Calculated properties

When the (10-10) surface of ordered Sn0.5Ge0.5 (P6_3mc) (H-passivated thin film, t = 15.0 Å) is calculated with DFT-HSE06, the ionisation energy is 4.64 eV. When the (110) surface of chalcopyrite N2SnZn (I-42d) (5.0 Å thick) is calculated with r2SCAN+SOC, the ionisation energy is 5.45 eV. We ran DFT-PBEsol on the (100) surface of Sn3O4 (Pbam) (7.3 Å film) and found that its ionisation energy is 5.43 eV. When the (110) surface of Ra2Si (Fm-3m) (11.4 Å thick) is calculated with HSE12s, the ionisation energy is 2.45 eV. We ran DFT (LDA) on the (010) surface of CsHgFCl2 (P21/m) (11.2 Å film) and found that its ionisation energy is 6.46 eV. When the (11-20) surface of Sn2SrTe3 (P-3m1) (9.0 Å thick) is calculated with DFT-PBEsol, the ionisation energy is 4.31 eV. We ran DFT (LDA) on a 2D sheet of ordered WSe1.5Te0.5 (P2/m) (2-layer slab) and found that its ionisation energy is 4.76 eV. When the (11-20) surface of CsS2Yb (R-3m) (4.0 Å thick) is calculated with HSE12s (remark: 4f levels left out), the ionisation energy is 5.67 eV. We ran HISS on the (11-20) surface of AcF6Ga (R-3m) (3.6 Å thick) and found that its ionisation energy is 11.26 eV. When the (110) surface of NbO4Sc (C2/m) (11.1 Å thick) is calculated with WC, the ionisation energy is 7.04 eV. We ran DFT-HSE06 on the (10-10) surface of Be3ZnCd2Se3Te3 (P31m) (6.1 Å film) and found that its ionisation energy is 6.15 eV. We ran DFT (LDA) on the (11-20) surface of SrMg2F6 (P-31m) (5.2 Å film) and found that its ionisation energy is 8.54 eV. We ran DFT (LDA) on the (010) surface of AsF6K (C2/m) (11.5 Å thick) and found that its ionisation energy is 9.72 eV. We ran DFT-PBEsol on the (111) surface of Mg2Si (Fm-3m) (3.7 Å thick) and found that its ionisation energy is 3.58 eV. We ran DFT-HSE06 on the (100) surface of CaSbSr (I4/mmm) (9.7 Å thick) and found that its ionisation energy is 2.65 eV. When a 2D sheet of Br6Tl2Zr (R-3) (layer count 1) is calculated with HISS+SOC, the ionisation energy is 7.69 eV.